Calculated properties

* β-silicon nitride, point defect V_Si, total magnetic moment 1 μB for q = -1 and 0 μB for q = -2: r²SCAN mass-weighted displacement ΔQ between the charge states (-1/-2) 1.34 amu^½ Å, largest displacement of an atom between the charge states (-1/-2) 0.23 Å
* isolated system of two neutral lanthanum atoms, spin-polarized (unrestricted), lowest state found: scalar-relativistic LDA (remark: unlike r2SCAN's) net number of unpaired spins (0.4 Å apart) 2, net number of unpaired spins (2 Å apart) 0.00, net number of unpaired spins (2.6 Å apart) 0.00
* RuCp2 adsorbed on hydroxylated monoclinic HfO2(001), with 7.6 bridging OH per nm², coverage 0.95 per nm², intact: r2SCAN+rVV10 shortest nonbonded distance from adsorbate Ru to surface H 2.59 Å, largest change in Ru-C bond length on adsorption 0.024 Å
* hexagonal wurtzite AlN, (0001)-oriented film, +3% biaxial strain: r2SCAN+rVV10 effective coordination number of Al 4.0, mean bond length of Al 1.918 Å, effective coordination number of N 4.0, mean bond length of N 1.918 Å
* disordered RuO2 layer on Ru(0001), with 3.8 OH per nm² (a model of ruthenium's native oxide), MoCl5 adsorbed on a full inhibitor layer of bis(dimethylamino)dimethylsilane (bound by SiMe2(NMe2)2 + H* → SiC4H12N* + C2H7N; 1.9 per nm²), less one molecule per cell,, 1.57 nm² cell: rev-vdW-DF2//r2SCAN+rVV10 (remark: not checked against measurements; includes a rearrangement of the surface; its electronic state is in doubt; one patch of a glass that a learned potential made) molecular adsorption energy (negative if bound) -2.71 eV
* amorphous In-Ga-Zn oxide (In:Ga:Zn = 4:2:3), In atom (bonded to 6 O; 3.63 Å from the defect) at an O vacancy (charge +2; the missing O was bonded to 2 In, 1 Ga and 1 Zn; nearest metals Ga at 2.0 Å, In at 2.1 Å, In at 2.5 Å, Zn at 2.6 Å and Zn at 3.2 Å): LAK on r2SCAN geometries (remark: such values missed their lab check, which had only other elements; a learned potential made the glass) quadrupole coupling C_Q of ¹¹⁵In 158 MHz
* bare (0001)-oriented slab of hexagonal La₂O₃, surface O atom (bonded to 6 La; 2.1 Å below the surface's top heavy atom; one of 9 alike): PBEsol ΔSCF on r2SCAN+rVV10 geometries (remark: its lab check passed, but had no case like this; a little less sure, as it converged slowly) core-level O 1s binding energy (from the vacuum level, calibrated to one measured line) 533.18 eV
* LaIr₂B₂C (I4/mmm, tetragonal), r2SCAN-relaxed structure: r2SCAN + SOC + Boltzmann transport with a constant relaxation time (remark: the same calculation in r2SCAN missed its lab check on Hall coefficients for a constant mean free path) ordinary weak-field Hall coefficient at 295 K (negative if electron-like) (field along a) 4.56 ×10⁻¹⁰ m³/C, ordinary weak-field Hall coefficient at 295 K (negative if electron-like) (field along c) 0.328 ×10⁻¹⁰ m³/C, ordinary weak-field Hall coefficient at 295 K (negative if electron-like) (averaged over directions) 3.15 ×10⁻¹⁰ m³/C